Within AM05, In$_2$CuAuO$_4$ [No. 187] (pressure: 4 GPa) is found to have a volume per atom of 13.8 Å³ per atom.

Within HSEsol, iron digermanide (FeGe$_2$) [No. 140] is found to have a volume per atom of 14.4 Å³ per atom.

Within GGA-PBEsol, SrCaBi2O6 [R3] is found to have a volume per atom of 15.1 Å³ per atom.

cubic Laves phase Co$_2$La was studied in r2SCAN+rVV10, where its volume per atom equals 16.1 Å³ per atom.

AgBaSO [No. 47] was studied in HSEsol, where its volume per atom equals 21.3 Å³ per atom.

Zn$_2$PtTi$_3$ [No. 99] was studied in HSE, where its volume per atom equals 15.6 Å³ per atom.

Within GGA-PBEsol, V4Co4SiGe3 [P-43m] (at 4 GPa) is found to have a volume per atom of 13.1 Å³ per atom.

Hf$_2$Pb$_3$O$_7$ [No. 139] was studied in GGA-PBEsol, where its volume per atom equals 14.7 Å³ per atom.

Within r2SCAN+SOC, Mg$_2$RuSc$_2$ [No. 139] is found to have a volume per atom of 20.6 Å³ per atom.

ordered In$_{0.75}$Ga$_{0.125}$Al$_{0.125}$As [No. 160] was studied in GGA-PBEsol, where its volume per atom equals 26.8 Å³ per atom.

Within r²SCAN, Mg3ZnO4 [P3m1] (+1.5% biaxial strain in the (0001) plane) is found to have a volume per atom of 12.0 Å³ per atom.

chromium diselenide (CrSe$_2$) [No. 166] was studied in r2SCAN+rVV10, where its volume per atom equals 20.8 Å³ per atom.